| compound | functional | result |
|---|---|---|
| cyclo[C(CH3)CH2CH2CH2CH2] adsorbed on Al/Sc-terminated Al3Sc(111) | rev-vdW-DF2 | minimum adsorbate–surface C–Sc distance 2.65 Å; minimum adsorbate–surface C–Al distance 2.17 Å; d$_{max}$(C-C) within the adsorbate 1.55 Å |
| cyclo[CH2CH2CHCHCH] adsorbed on Sc/Si-terminated ScSi(010) (axes c < a < b) | rev-vdW-DF2 | minimum adsorbate–surface C–Sc distance 2.44 Å; d$_{max}$(C-C) within the adsorbate 1.57 Å |